| formula | symmetry | method | result |
|---|---|---|---|
| Li₆RbSbO₆ | R-3m | r2SCAN meta-GGA | electron effective mass in the ab plane 0.47 m₀; electron effective mass along [001] 0.64 m₀ |
| AlBa₄SbO₈ | Cmmm | r2SCAN meta-GGA | electron effective mass me* along the a direction 0.48 m₀; electron effective mass along [001] 0.49 m₀; electron effective mass along [010] 0.52 m₀ |
| AlAsO₄ (aluminum orthoarsenate) | Cmcm | r2SCAN meta-GGA | electron effective mass me* along the a direction 0.33 m₀; electron effective mass along [010] 0.48 m₀; electron effective mass along [001] 0.51 m₀ |
| Cs₄HBr₂F | P2/m | r²SCAN+rVV10 | electron effective mass along [010] 0.56 m₀; conduction-band effective mass at 13° from [101] 0.61 m₀; conduction-band effective mass at 12° from [10−1] 0.97 m₀ |
| PtSi₆₄ | R-3m | r2SCAN meta-GGA | electron effective mass in the ab plane 0.41 m₀; electron effective mass along [001] 0.34 m₀ |
| KLiSO4 | P63 | r2SCAN meta-GGA | electron effective mass in the ab plane 0.60 m₀; electron effective mass along [001] 0.65 m₀ |
| C7H7Cl2NO2S | P-1 | r²SCAN+rVV10 | electron effective mass me* along the a direction 2.0 m₀; electron effective mass in a direction tilted 4 degrees from the perpendicular to the ab plane 29 m₀ |
| RuKAsO₆ | P312 | r2SCAN meta-GGA | electron effective mass in the ab plane 2.4 m₀; electron effective mass along [001] 5.9 m₀ |
| C₁₄H₁₃BrO₃ | P-1 | r²SCAN+rVV10 | electron effective mass me* along the a direction 3.7 m₀; conduction-band effective mass at 7° from [01−1] 25 m₀ |
| K2VBr5 | C2 | r²SCAN+U+rVV10 | electron effective mass along [010] 7.8 m₀ |
| VAlMg₂O₆ | R3 | r2SCAN meta-GGA | electron effective mass in the ab plane 4.8 m₀; electron effective mass along [001] 31 m₀ |
| CuNiP2O7 | P-1 | r²SCAN+U | me* (12° from [100]) 12 m₀; conduction-band effective mass 7° off the ac-plane normal 22 m₀ |
| Rb2FeCrF6 | I4/mmm | r²SCAN+U | electron effective mass in the ab plane 2.4 m₀; electron effective mass along [001] 43 m₀ |
| washing soda (Na₂CO₃·10H₂O) | - | r²SCAN+rVV10 | me* (8° from [100]) 0.55 m₀; electron effective mass in a direction tilted 8 degrees from the perpendicular to the ab plane 0.56 m₀; electron effective mass along [010] 0.60 m₀ |
| Sn₃SrS₄ | Pm | r²SCAN+rVV10 | electron effective mass along [010] 0.24 m₀; mn* at 8° to the bc-plane normal 0.29 m₀; electron m* at 8° relative to the c axis 0.46 m₀ |
| RbCuNb3Cl9 | P-1 | r2SCAN meta-GGA | electron effective mass in a direction tilted 12 degrees from the perpendicular to the ab plane 17 m₀; conduction-band effective mass at 12° from [1−10] 20 m₀; conduction-band effective mass at 3° from [110] 27 m₀ |
| Al₂Pb₂Si₂O₉ | Pbcn | r2SCAN meta-GGA | electron effective mass along [001] 0.50 m₀; electron effective mass along [010] 0.83 m₀; electron effective mass me* along the a direction 0.99 m₀ |
| PaMnRa₂O₆ | I4/mmm | r²SCAN+U | electron effective mass in the ab plane 1.0 m₀ |
| ScSbO₃ | C2/c | r2SCAN meta-GGA | conduction-band effective mass at 2° from [10−1] 0.51 m₀; electron effective mass along [101] 0.88 m₀; electron effective mass along [010] 1.0 m₀ |
| MgAmSi2O6 | C2/c | r2SCAN meta-GGA | conduction-band effective mass at 15° from [10−1] 0.38 m₀; conduction-band effective mass at 19° from [101] 0.42 m₀; electron effective mass along [010] 0.44 m₀ |
| Cr₁₂Ga₂Zn₃S₂₄ | I-4m2 | r2SCAN meta-GGA | electron effective mass in the ab plane 0.41 m₀; electron effective mass along [001] 0.78 m₀ |
| Mo₂PrTlO₈ | Pbcn | r2SCAN meta-GGA | electron effective mass me* along the a direction 1.8 m₀; electron effective mass along [001] 1.9 m₀; electron effective mass along [010] 2.5 m₀ |
| Ge4SiSe6 | Cc | r²SCAN+rVV10 | conduction-band effective mass at 2° from [10−1] 1.0 m₀; conduction-band effective mass at 16° from [101] 3.0 m₀; electron effective mass along [010] 5.5 m₀ |
| GaYBa₂Te₅ | Cmc2₁ | r²SCAN+rVV10 | electron effective mass me* along the a direction 0.14 m₀; electron effective mass along [001] 0.26 m₀; electron effective mass along [010] 1.2 m₀ |
| Ag₂TiF₆ (silver hexafluorotitanate) | P4₂/mnm | r2SCAN meta-GGA | electron effective mass in the ab plane 9.9 m₀; electron effective mass along [001] 4.1 m₀ |
| Ba₄SbAsO | I4mm | r²SCAN+rVV10 | electron effective mass in the ab plane 0.21 m₀; electron effective mass along [001] 0.94 m₀ |
| Ag2SeF6 | P42/mnm | r2SCAN meta-GGA | electron effective mass in the ab plane 1.2 m₀ |
| Pd₄Hf₃Sb₄ | I-42m | r2SCAN meta-GGA | electron effective mass in the ab plane 0.31 m₀; electron effective mass along [001] 0.82 m₀ |
| Tl2TeSe4 | C2/m | r²SCAN+rVV10 | mn* at 12° to the bc-plane normal 0.14 m₀; electron m* at 12° relative to the c axis 0.30 m₀; electron effective mass along [010] 0.37 m₀ |
| Tl₄GeS₄ | Cc | r²SCAN+rVV10 | mn* at 19° to the bc-plane normal 0.51 m₀; electron effective mass along [010] 0.71 m₀; electron m* at 19° relative to the c axis 0.86 m₀ |
| CaCs₂GeI₆ | P4/mmm | r²SCAN+rVV10 | electron effective mass in the ab plane 0.14 m₀; electron effective mass along [001] 5.8 m₀ |
| NaAgSnBr6 | P312 | r²SCAN+rVV10 | electron effective mass in the ab plane 0.59 m₀; electron effective mass along [001] 0.44 m₀ |